Computed values

| Crystal | Space group | Theory | Shear modulus of elasticity [GPa] | Young modulus [GPa] |
|---|---|---|---|---|
| NbWOsB | Cmc21 | r²SCAN | 164 | 419 |